Crystal, Symmetry, System, Method, Work function [eV]
LuZrTe, P4/nmm, (100) surface, r2SCAN+rVV10, 3.47